Simulation summary

Q: What does r2SCAN+rVV10 give for (H3O)Ga(H5O2)F5·2H2O in Pc?
A: The energy above the convex hull is 2 meV/atom, the cohesive energy E_c is 3.70 eV atom⁻¹ and the crystal density is 2.24 g/cc.